Computed values

Calculations on an In atom (neighbours O at 2.12, 2.15, 2.19, 2.20 and 2.35 Å; H at 1.97 Å; nearest metal Ga at 3.02 Å; 1.97 Å from the defect) at an O vacancy holding two H (charge 0; as two H on metals; the missing O was bonded to 1 In and 2 Ga; nearest metals Ga at 1.9 Å, In at 2.4 Å, In at 3.1 Å, Ga at 3.3 Å and Ga at 3.4 Å) in amorphous indium gallium oxide with an atomic In:Ga ratio of 1:2 with LAK on r2SCAN geometries (remark: such values missed their lab check, which had only other elements; a learned potential made the glass; includes a lasting rearrangement of the glass) yield an indium-115 quadrupolar coupling C_Q of -130 MHz and an electric field gradient asymmetry parameter of 0.37. Calculations on an In atom (bonded to 5 O; 2.07 Å from the defect) at an O vacancy (charge +2; the missing O was bonded to 3 In and 1 Zn; nearest metals In at 2.1 Å, In at 2.2 Å, Zn at 2.3 Å, In at 2.7 Å and Zn at 3.2 Å) in amorphous indium zinc oxide with an atomic In:Zn ratio of 2:1 with HSE06 on r2SCAN geometries (remark: such values missed their lab check, which had only other elements; a learned potential made the glass; includes a lasting rearrangement of the glass; the sign means little, as η is near 1) yield an indium-115 quadrupolar coupling C_Q of -348 MHz.